Calculated properties

Ca and Hf co-doped wurtzite AlN (16.7% and 16.7% of cation sites, respectively), (0001) film, +3% biaxial strain, one Al32Ca8Hf8N48 SQS, single-domain | r²SCAN (remark: not checked against measurements) | elastic stiffness constant C11 243 GPa | elastic stiffness constant C12 107 GPa | elastic stiffness constant C13 105 GPa | elastic stiffness constant C33 173 GPa | elastic stiffness constant C44 99 GPa
NiAs-type IrSn | RPBE (remark: not checked against measurements) | areal ballistic conductance for transport normal to the (0001) plane 0.603 ×10¹⁵ S/m² | areal ballistic conductance for transport normal to the (10-10) plane 0.711 ×10¹⁵ S/m² | areal ballistic conductance for transport normal to the (11-20) plane 0.699 ×10¹⁵ S/m² | areal ballistic conductance for transport normal to the (10-11) plane 0.669 ×10¹⁵ S/m² | ballistic conductance per area, mean over all planes 0.658 ×10¹⁵ S/m²
an adlayer of atomic B on Ir(111), 1.03 nm² cell | r²SCAN+rVV10//rev-vdW-DF2 (remark: the surface itself rearranges) | E_f per adsorbate at 13.6 nm⁻² (average, referenced to BH3(g) and H2(g)) -1.30 eV | E_f per adsorbate at 15.5 nm⁻² (average, referenced to BH3(g) and H2(g)) -1.29 eV | E_f per adsorbate at 17.4 nm⁻² (average, referenced to BH3(g) and H2(g)) -1.28 eV | E_f per adsorbate at 21.3 nm⁻² (average, referenced to BH3(g) and H2(g)) -1.22 eV
TiN(001)/a-ZrO2/TiN(001) sandwich structure, interface #2 | HSE (remark: one small model of the interface; this method failed its lab check on electron barriers) | EF − E_VBM of the oxide 4.05 eV
bare W(110), reaction HfCp(NMe2)3 → C11H22HfN3* + H* (by C-H scission; HfCp(NMe2)3 = (cyclopentadienyl)tris(dimethylamido)hafnium) at a full inhibitor layer of ethanol (bound by EtOH → C2H5O* + ½ H2; 6.7 per nm²), less one molecule per cell,, 1.48 nm² cell | rev-vdW-DF2//r²SCAN+rVV10 (remark: not checked against measurements; a product has no bond to the surface, and might desorb; the inhibitors move aside, over an unknown barrier; the reference layer relaxed to a lower form) | final-state energy with products adsorbed, relative to reactants at infinite separation 0.65 eV
monoclinic (P21/c) ZrO2 with Ga on 6.25% of the cation sites and compensating vacancies on 1.56% of the O sites, clamped to the polar phase's (001) plane at -2% biaxial strain, in its own lowest orientation, one quasi-random Zr30Ga2O63 cell | HSE06 on r²SCAN+rVV10 geometries (remark: not checked against measurements) | calculated band gap (counting any defect levels) 5.19 eV
gas-phase reaction P(iPr)Cl2 → PCl2 + iPr | PBE0-D3(BJ) | BDE at 298 K 263.8 kJ mol⁻¹ | entropy of reaction, ΔS_rxn (T = 298 K, P = 1 bar) 193 J/(mol K)
InGaZnO4 with an amorphous structure, O atom (bonded to 1 Ga and 2 Zn; to 1 In, 1 Ga and 2 Zn without the defect; 2.96 Å from the defect) at an O vacancy holding one H (charge +1; as H on metal; the missing O was bonded to 1 Ga and 2 Zn; nearest metals Ga at 1.7 Å, Zn at 2.2 Å, Zn at 2.3 Å, Ga at 3.2 Å and Ga at 3.4 Å) | r²SCAN (remark: not checked against measurements; a learned potential made the glass; without the cell's charged background, about 0.2 eV higher per unit of positive charge; with the core hole its sign may differ) | initial-state O 1s core-level binding energy shift relative to the O average in the defect-free film 0.02 eV | initial-state O 1s core-level shift (CLS) from the same atom's binding energy in the pristine structure -0.04 eV
clean Mo(110) surface, reaction [C6H17N2Si]* + Mo(NtBu)2(NMe2)2 → NMe2* + [C6H17N2Si]Mo(NtBu)2(NMe2)* (Mo(NtBu)2(NMe2)2 = bis(tert-butylimido)bis(dimethylamido)molybdenum) at a full inhibitor layer of bis(dimethylamino)dimethylsilane (bound by SiMe2(NMe2)2 → SiC6H17N2* + ½ H2; 2.0 per nm²), lateral cell area 1.54 nm², under 10 Pa of gas | transition-state theory on rev-vdW-DF2//r²SCAN+rVV10 (remark: not checked against measurements; a higher saddle may lie on the way; from a constrained structure, not a true saddle; with estimated vibrations) | Arrhenius parameter Ea for the rate constant from the adsorbed state at 250 °C 3.39 eV | lg(k/s⁻¹) for the reaction starting from the adsorbed state, 250 °C -23.1 | decadic logarithm of the reverse reaction rate constant, k in s⁻¹, at 250 °C -3.6 | log10 γ (γ = reaction probability per collision) at 250 °C -37.6
RbCu4S3 (P4/mmm, no. 123), r2SCAN lattice parameters and atomic positions | GGA-PBEsol | ρλ along the a axis at constant λ 21.8 ×10⁻¹⁶ Ω m² | resistivity–mean free path product for transport along c, constant-λ approximation 121 ×10⁻¹⁶ Ω m² | ρ0λ from the directionally averaged conductivity in the constant-mean-free-path approximation 30.0 ×10⁻¹⁶ Ω m²
clean (001) surface of C54-TiSi2, reaction MoO2Cl2 → MoOCl* + O* + Cl* (in which further bonds part too), 1.57 nm² supercell | RPBE//r²SCAN+rVV10 (remark: not checked against measurements; other bonds change too; the slab has a lower form) | ΔE_rxn (separated reactants → adsorbed products, surface annealed) -4.02 eV
In_6 cluster on the clean ZrN(100) surface, no reaction with the surface | r²SCAN+rVV10 (remark: this method missed its lab check; the program warned about an electronic state) | energy of the heaped or upright form less the flat-lying form 0.60 eV